Simulation summary

According to r2SCAN with HSE06 band edges, NbGe2/AlAs(001) (remark: this method failed a lab check: a barrier's change between two contacts on one III–V crystal; this method failed a lab check: a barrier's change between two nitrides or other such compounds on Si or Ge) has an electron barrier of 0.83 eV and a hole barrier of 1.16 eV.
At the r2SCAN+rVV10 with HSE06 band edges level, an Ag(111)/KBr(001) (rock salt type) stack shows an electron barrier of 2.47 eV. In experiments on Ag on KBr, the Schottky barrier for electrons is 4.3 eV (single crystal, evaporated Ag contact, photoelectric threshold and Fowler analysis, internal photoemission).
At the r2SCAN+rVV10 with HSE06 band edges level, rhombohedral LaAlO3(11-20) on a zinc-blende AlSb(110) substrate shows a valence offset (film less substrate) of -3.73 eV and a conduction offset (film less substrate) of -0.04 eV.
At the r2SCAN with HSE06 band edges level, TaIr3 on CdZnTe2(110) (remark: this method failed its lab check) shows an electron barrier of 1.01 eV and a hole barrier of 0.47 eV.
According to r2SCAN+rVV10, sillenite Bi12GeO20(100) on top of orthorhombic Ca3VN3(100) has a work of separation of 1.41 J/m², a shortest distance across of 2.21 Å and an interface dipole of 1.74 eV.
At the DFT (r2SCAN) level, K/F-terminated diamond(110) shows an interface energy of -4.79 J/m².
At the r2SCAN+rVV10 with HSE06 band edges level, the Al(100)/1L arsenene contact (remark: this method failed a lab check: a barrier's change between two contacts, against spectra) shows an electron barrier of 0.827 eV and a hole barrier of 1.278 eV.
According to r2SCAN+rVV10, orthorhombic SrRuO3(100) on top of cubic SiGe(110) (remark: this method failed a lab check: work of separation) has a work of separation of 2.62 J/m².
According to DFT (r2SCAN), amorphous Ta1O1.82N0.45 on Ge (remark: a learned potential made the glass; this method failed its lab check) has an insulator density of 7.367 g/cm³ and an insulator's optical permittivity of 4.704.
At the r2SCAN+rVV10 level, Cu(111) on CaO(001) (rock salt structure) (remark: this method failed a lab check: a work of adhesion's change between two substrates) shows a work of separation of 0.85 J/m², a work of adhesion (at most twice the metal's surface energy) of 0.85 J/m² and a contact angle of 123 degrees.
At the r2SCAN+rVV10 with HSE06 band edges level, Os(0001) on WO3(−101) (monoclinic tungsten trioxide structure) shows an electron barrier of 0.09 eV.
At the r2SCAN with HSE06 band edges level, LaIr2 on CdTe(001) (remark: this method failed its lab check) shows an electron barrier of 0.07 eV and a hole barrier of 1.18 eV.
According to DFT (r2SCAN), LaS/AlGaN2(0001) has an interface energy of 1.25 J/m².
At the DFT (r2SCAN) level, crystalline NbZrN2 on amorphous HfO2 (remark: a learned potential made the glass; this method failed its lab check) shows an effective work function of 3.405 eV.
According to a dielectric-dependent hybrid + spin-orbit coupling, the junction between NaTaO3 and SrHf0.5Ti0.5O3, (001) orientation, at the in-plane lattice constant of SrTiO3 has a hole barrier from the first layer into the second of -0.130 eV, a calculated first layer's gap of 4.452 eV and a calculated second layer's gap of 4.808 eV.
According to HSE06 + spin-orbit coupling, GaAs/In0.625Al0.25Ga0.125As0.1875P0.8125 on GaAs(001) has an electron barrier from the first layer into the second of 0.138 eV, a hole barrier from the first layer into the second of 0.407 eV, a calculated first layer's gap of 1.304 eV and a calculated second layer's gap of 1.849 eV.
At the HSE06 + spin-orbit coupling level, the junction between InAlN (In content 37.5%) and InGaN (In content 18.75%), (0001) orientation, at the in-plane lattice constant of GaN (remark: this method failed a lab check: barrier for holes) shows a hole barrier from the first layer into the second of -0.267 eV.
At the r2SCAN with HSE06 band edges level, Fe/c-BN(110) (remark: this method failed its lab check) shows an electron barrier of 2.85 eV and a hole barrier of 2.93 eV.
According to r2SCAN+rVV10, fcc Pt(110) on top of cubic GaN(110) (remark: this method failed a lab check: work of separation) has a work of separation of 2.42 J/m².
According to r2SCAN+rVV10, Pnma SrH2(001) on P63mc ZnS(10-10) [4H polytype] has a work of separation of 1.15 J/m², a shortest distance across of 1.65 Å and an interface dipole of -2.76 eV.
At the r2SCAN+rVV10 level, Pm-3m LaAlO3(110) on Im-3m Nb(110) (remark: carriers leaked into the film; an idealized interface; this method failed its lab check) shows an inverse interface capacitance with frozen ions of -2.2 m²/F and an added equivalent oxide thickness with frozen ions of -0.8 Å.
According to r2SCAN+rVV10, a Ru(0001)/BaWO4(001) (scheelite type) stack (remark: this method failed a lab check: a work of adhesion's change between two substrates) has a work of separation of 0.89 J/m², a work of adhesion (at most twice the metal's surface energy) of 0.89 J/m² and a contact angle of 137 degrees.
According to r2SCAN+rVV10, P-6m2 NbN(10-10) on P63mc BeO(11-20) has a shortest distance across of 2.80 Å and an interface dipole of -0.11 eV.
At the r2SCAN with HSE06 band edges level, Ni3Si/Si(110) (remark: this method failed its lab check) shows an electron barrier of 0.48 eV and a hole barrier of 0.64 eV.